First-principles data

monoclinic Ga$_{2}$O$_{3}$, Cl-Li pair ($\mathrm{Cl_{O}}$–$\mathrm{Li_{Ga}}$), charge +1, spin 1, on the Ga site with 4 O at a mean 1.84 Å and the O site with 3 Ga at a mean 1.91 Å, about Cs symmetry, nucleus: Cl with 1 Li at 2.24 Å and 2 Ga at 2.35 Å, part of the defect, 3.01 Å from the atom with the most spin by DD-PBE0 on HSE06 geometries -> quadrupolar coupling constant C$_{Q}$ of chlorine-35 15.6 MHz, N↑ − N↓ in the atom's Voronoi cell 0.021 electrons
4H-SiC in P63mc, Cl on C's site next to vanadium (V, which isn't a vacancy) on Si's site, 4H polytype, charge +3, spin 1/2, on the quasi-cubic site of C and the quasi-cubic site of Si, about Cs symmetry, nucleus: Cl with 3 Si at 2.30 to 2.31 Å and 1 V at 2.47 Å, part of the defect, 2.47 Å from the atom with the most spin by r2SCAN on HSE06 geometries -> quadrupolar coupling constant C$_{Q}$ of chlorine-35 3.42 MHz, N↑ − N↓ in the atom's Voronoi cell 0.007 electrons
cubic Y2O3 in Ia-3, Cl on O's site, charge 0, spin 1/2, about C1 symmetry, nucleus: Cl with 4 Y at 2.53 to 2.75 Å and 1 O at 2.89 Å, part of the defect, 2.64 Å from the atom with the most spin by r2SCAN on HSE06 geometries -> quadrupolar coupling constant C$_{Q}$ of chlorine-35 -5.87 MHz, N↑ − N↓ in the atom's Voronoi cell 0.009 electrons